Simulation summary

Calculations on lone vanadium atom on a free-standing one-layer 1T-HfSe2 membrane with one missing Se atom in the top face with r²SCAN+rVV10 (remark: not checked against measurements; may not be converged) yield a top-to-bottom penetration barrier (Eb) from the as-landed adsorbed state of 1.91 eV and an activation energy for passing through the sheet from below, starting from the landing site of 1.95 eV. Calculations on single V atom on freestanding monolayer 1H-WSe2 with one W and three adjacent Se atoms removed from the upper face with r²SCAN+rVV10 (remark: not checked against measurements; the atom falls into the opening, which then holds it; a hop in from further out wasn't calculated; leaving the opening costs more) yield a top-to-bottom penetration barrier (Eb) from the as-landed adsorbed state of 0.00 eV and an activation energy for passing through the sheet from below, starting from the landing site of 0.00 eV. Calculations on one Re adatom on free-standing monolayer h-BN with a Stone-Wales defect with rev-vdW-DF2 on r²SCAN+rVV10 geometries (remark: not checked against measurements) yield a top-to-bottom penetration barrier (Eb) from the as-landed adsorbed state of 2.84 eV and an activation energy for passing through the sheet from below, starting from the landing site of 2.84 eV. With HSE06+rVV10 on r²SCAN+rVV10 geometries, we obtain for one Sr atom on free-standing monolayer 1T-HfSe2 with one Se vacancy in the upper face (remark: not checked against measurements; may not be converged; assumes that the spin changes freely) a top-to-bottom penetration barrier (Eb) from the as-landed adsorbed state of 3.30 eV and an activation energy for passing through the sheet from below, starting from the landing site of 2.71 eV. Calculations on one Re atom on free-standing monolayer 1H-MoS2 with Nb in place of one Mo with r²SCAN+rVV10 (remark: not checked against measurements; a trap on the path costs more to leave; assumes that the spin changes freely) yield an activation energy for penetration of the sheet from the site where it lands of 1.89 eV. With rev-vdW-DF2 on r²SCAN+rVV10 geometries, we obtain for one W atom on a substrate-free 1T-TiS2 single layer with an isolated S vacancy in the upper atomic plane of S (remark: not checked against measurements; a lower path may be missing; a trap on the path costs more to leave; assumes that the spin changes freely) a top-to-bottom penetration barrier (Eb) from the as-landed adsorbed state of 0.64 eV and an activation energy for passing through the sheet from below, starting from the landing site of 1.13 eV. Calculations on one Pd adatom on 4% biaxially tensile-strained free-standing monolayer 1H-MoS2 with two S vacancies, one on each face, as near as they can be with RPBE on r²SCAN+rVV10 geometries (remark: not checked against measurements; assumes that the spin changes freely; leaving the opening costs more) yield an activation energy for penetration of the sheet from the site where it lands of 1.73 eV. With RPBE on r²SCAN+rVV10 geometries, we obtain for one Zr atom on free-standing monolayer 1T-PtSe2 with one Pt vacancy (remark: not checked against measurements; may not be converged; the atom pulls one of the sheet's from its place; from below, a trap on the path costs more to leave; leaving the opening costs more) a top-to-bottom penetration barrier (Eb) from the as-landed adsorbed state of 5.54 eV and an activation energy for passing through the sheet from below, starting from the landing site of 0.70 eV. With r²SCAN+rVV10, we obtain for single Sr atom on unsupported 1H-phase MoS2 monolayer with one substitutional O at an upper-face S site (remark: not checked against measurements; assumes that the spin changes freely) a top-to-bottom penetration barrier (Eb) from the as-landed adsorbed state of 8.17 eV and an activation energy for passing through the sheet from below, starting from the landing site of 7.14 eV. Calculations on one O atom on free-standing monolayer h-BN with a four-atom hole (one N and its three neighbours) whose 6 rim atoms are replaced by O with HSE06-D3(BJ) on r²SCAN+rVV10 geometries (remark: r2SCAN+rVV10 missed the one such barrier measured; the top is that of leaving the landing site, not of the opening itself; assumes that the spin changes freely; changing places with one of the sheet's atoms may be far easier; partly strain, at r2SCAN+rVV10's lattice constant) yield a barrier to cross the sheet from the site where it first adsorbs of 1.70 eV. With r²SCAN+rVV10, we obtain for Nb adatom on freestanding 1T-PtSe2 (monolayer) with an isolated Pt vacancy (remark: not checked against measurements; may not be converged; a trap on the path costs more to leave; from below, a trap on the path costs more to leave) a top-to-bottom penetration barrier (Eb) from the as-landed adsorbed state of 0.38 eV and an activation energy for passing through the sheet from below, starting from the landing site of 4.09 eV. With RPBE on r²SCAN+rVV10 geometries, we obtain for a single Re atom on free-standing graphene with a double vacancy in its 555-777 reconstruction (remark: not checked against measurements) an activation energy for penetration of the sheet from the site where it lands of 1.94 eV. With r²SCAN+rVV10, we obtain for one Na atom on free-standing graphene with a single C vacancy under 4% biaxial tensile strain (remark: not checked against measurements) an activation energy for penetration of the sheet from the site where it lands of 3.93 eV. Calculations on one Y atom on a substrate-free 1T-TiS2 single layer with an isolated S vacancy in the upper atomic plane of S with r²SCAN+rVV10 (remark: not checked against measurements) yield a top-to-bottom penetration barrier (Eb) from the as-landed adsorbed state of 1.68 eV and an activation energy for passing through the sheet from below, starting from the landing site of 1.90 eV. With rev-vdW-DF2 on r²SCAN+rVV10 geometries, we obtain for Nb adatom on free-standing 1H-MoSe2 monolayer with a MoSe_6 vacancy, one Mo removed with all six nearest Se (remark: not checked against measurements; the empty opening is metastable; leaving the opening costs more) an activation energy for penetration of the sheet from the site where it lands of 0.62 eV. Calculations on one Ta atom on free-standing single-layer trigonal-prismatic (1H) MoS2 with one top-face S vacancy, at 4% biaxial tensile strain with r²SCAN+rVV10 (remark: not checked against measurements; from below, a trap on the path costs more to leave; leaving the opening costs more) yield a top-to-bottom penetration barrier (Eb) from the as-landed adsorbed state of 2.24 eV and an activation energy for passing through the sheet from below, starting from the landing site of 0.36 eV. Calculations on lone Cd adatom on a suspended h-BN sheet, one layer thick, with a tetravacancy of one N and its three neighbours, its 6 edge atoms replaced by O with RPBE on r²SCAN+rVV10 geometries (remark: not checked against measurements) yield an activation energy for penetration of the sheet from the site where it lands of 2.38 eV. With rev-vdW-DF2 on r²SCAN+rVV10 geometries, we obtain for one S atom on free-standing pristine monolayer 1H-MoS2 (remark: r2SCAN+rVV10 missed the one such barrier measured; bonds of the sheet break open; the guest pulls one of the sheet's atoms from its place; the atom probably desorbs more easily than it passes; changing places with one of the sheet's atoms may be far easier; partly strain, at r2SCAN+rVV10's lattice constant) a barrier to cross the sheet from the site where it first adsorbs of 5.29 eV. Calculations on Pb adatom on freestanding h-BN monolayer with one missing hexagonal ring (six atoms) with RPBE on r²SCAN+rVV10 geometries (remark: not checked against measurements; leaving the opening costs more) yield an activation energy for penetration of the sheet from the site where it lands of 0.09 eV. Calculations on one In atom on free-standing pristine monolayer h-BN, at 4% biaxial tension with rev-vdW-DF2 on r²SCAN+rVV10 geometries (remark: not checked against measurements) yield an activation energy for penetration of the sheet from the site where it lands of 8.04 eV. Calculations on one Hf adatom on free-standing monolayer 1H-MoS2 with one Mo replaced by Re with RPBE on r²SCAN+rVV10 geometries (remark: not checked against measurements) yield an activation energy for penetration of the sheet from the site where it lands of 1.91 eV. With RPBE-D3(0) on r²SCAN+rVV10 geometries, we obtain for one Cl atom on defective freestanding ML h-BN (single V_N) (the relaxed defect's two sides differ, and one is called the upper) (remark: r2SCAN+rVV10 missed the one such barrier measured; the atom probably desorbs more easily than it passes; assumes that the spin changes freely; partly strain, at r2SCAN+rVV10's lattice constant) an activation energy for crossing the sheet downward from its landing site of 5.62 eV and a bottom-to-top penetration barrier from the landing site of 5.62 eV. With r²SCAN+rVV10, we obtain for one F atom on free-standing graphene with one N_4V_2 centre (a divacancy whose 4 rim atoms are N) (remark: r2SCAN+rVV10 missed the one such barrier measured; the atom probably desorbs more easily than it passes) a barrier to cross the sheet from the site where it first adsorbs of 2.06 eV. Calculations on V/1H-MoTe2 monolayer with one upper-face Te monovacancy (one V atom, no substrate) with HSE06+rVV10 on r²SCAN+rVV10 geometries (remark: not checked against measurements; the top is a crossing of two electronic states; from below, a trap on the path costs more to leave; assumes that the spin changes freely; leaving the opening costs more; this method shows no barrier at that structure) yield an activation energy for passing through the sheet from below, starting from the landing site of -0.04 eV. With r²SCAN+rVV10, we obtain for one S atom on free-standing graphene with one N_4V_2 centre (a divacancy whose 4 rim atoms are N) (remark: r2SCAN+rVV10 missed the one such barrier measured; the atom falls into the opening, which then holds it; a hop in from further out wasn't calculated; leaving the opening costs more) a barrier to cross the sheet from the site where it first adsorbs of 0.00 eV. With HSE06+rVV10 on r²SCAN+rVV10 geometries, we obtain for one Sc atom on free-standing monolayer 1T-TiS2 with two S vacancies, one in each face and as close as they can be (remark: not checked against measurements; the empty opening is metastable; assumes that the spin changes freely) an activation energy for penetration of the sheet from the site where it lands of 0.79 eV. Calculations on one Cr atom adsorbed on 2% biaxially tensile-strained free-standing pristine monolayer 1H-MoS2 with rev-vdW-DF2 on r²SCAN+rVV10 geometries (remark: not checked against measurements; assumes that the spin changes freely) yield an activation energy for penetration of the sheet from the site where it lands of 1.39 eV. Calculations on one sulfur atom on free-standing monolayer hexagonal BN with a four-atom pore made by removing one N and its three neighbours with HSE06-D3(BJ) on r²SCAN+rVV10 geometries (remark: r2SCAN+rVV10 missed the one such barrier measured; bonds of the sheet break open; the top is no saddle, but the path's highest minimum; only between two bound sites, not for getting free; leaving the opening costs more; partly strain, at r2SCAN+rVV10's lattice constant) yield a barrier to cross the sheet from the site where it first adsorbs of 0.00 eV. Calculations on one C atom on free-standing monolayer H-phase MoS2 with the closest cross-face pair of S vacancies with rev-vdW-DF2 on r²SCAN+rVV10 geometries (remark: r2SCAN+rVV10 missed the one such barrier measured; only between two bound sites, not for getting free; partly strain, at r2SCAN+rVV10's lattice constant) yield a barrier to cross the sheet from the site where it first adsorbs of 0.49 eV. Calculations on one Cl atom on a free-standing trigonal-prismatic (1H) MoS2 monolayer with one upper-plane S atom exchanged for O with rev-vdW-DF2 on r²SCAN+rVV10 geometries (remark: r2SCAN+rVV10 missed the one such barrier measured; bonds of the sheet break open; new bonds form within the sheet; the atom probably desorbs more easily than it passes; partly strain, at r2SCAN+rVV10's lattice constant) yield an activation energy for crossing the sheet downward from its landing site of 6.95 eV and a bottom-to-top penetration barrier from the landing site of 6.94 eV.